We ran r²SCAN on Zr3TiN4 in R-3m and found that its spread of the superconducting gap over the Fermi surface in r2SCAN is 34 %, its coherence length without defects in r2SCAN is 43 nm, its London penetration depth without defects in r2SCAN is 38 nm, its product of λ and the phonons' mean square energy in r2SCAN is 1166 meV² and its logarithmic mean energy of the phonons that couple in r2SCAN is 29.1 meV.
We ran perturbation theory (r2SCAN) on hexagonal GaYO3 in P63cm and found that its electronic permittivity, as AMSET was given it is 3.9.
We ran HSE on CaCu2O2 in P41212 and found that its lattice thermal conductivity in its best direction at 300 K by the Boltzmann equation in HSE06 is 4.97 W/(m K).
When NiCu2O3 in Pmmn is calculated with r2SCAN+U (remark: without scattering by spins), the lattice thermal conductivity along a at 300 K by the Boltzmann equation in r2SCAN+U is 25.63 W/(m K), the lattice thermal conductivity along b at 300 K by the Boltzmann equation in r2SCAN+U is 20.13 W/(m K), the lattice thermal conductivity along c at 300 K by the Boltzmann equation in r2SCAN+U is 15.62 W/(m K), the lattice thermal conductivity in its best direction at 300 K by the Boltzmann equation in r2SCAN+U is 25.63 W/(m K) and the mean lattice thermal conductivity with one isotope of each element at 300 K by the Boltzmann equation in r2SCAN+U is 20.85 W/(m K).
When PtMnSeO6 in P-31c is calculated with r2SCAN+U, the volume is 11.1 Å³ per atom.
We ran Boltzmann equation in r2SCAN on Mg2PN3 in Cmc21 and found that its share of the lattice thermal conductivity that is tunnelling between modes at 300 K by the Boltzmann equation in r2SCAN is 1.46 %, its ratio of the best direction's lattice thermal conductivity to the worst's at 300 K by the Boltzmann equation in r2SCAN is 1.40, its lattice thermal conductivity in its worst direction at 300 K by the Boltzmann equation in r2SCAN is 22.60 W/(m K), its mean width of the phonons, as a share of their frequency, at 300 K by the Boltzmann equation in r2SCAN is 0.92 % and its mean lattice thermal conductivity in r2SCAN at 300 K is 27.63 W/(m K).
When the (213) facet of Ag2CaSi2 in I4/mmm is calculated with r²SCAN, the work function is 3.87 eV.
We ran r2SCAN, from the optical spectrum on NbSi in Cmcm and found that its plasma energy of the free electrons is 5.50 eV.